TaNbP2 [P-6m2] was studied in DFT (PBE), where its elastic constant C33 equals 407.3 GPa, its elastic constant C44 equals 192.0 GPa, its Voigt-Reuss-Hill Poisson ratio ν_VRH equals 0.243, its polycrystalline longitudinal elastic wave velocity v_l equals 6.375 km/s, its isotropic aggregate V_S equals 3.715 km/s and its elastic-constant Debye temperature T_D equals 487.1 K.